Computed values

dicopper tin trisulfide (Cu₂SnS₃) [Cmc2₁] was studied in r²SCAN, where its average Bader charge of Cu equals 0.54 e, its average Bader charge of Sn equals 1.48 e and its average Bader charge of S equals -0.86 e.

Pu₂TiF₈ [C2/m] was studied in HSE06, where its calculated direct band gap equals 0.46 eV.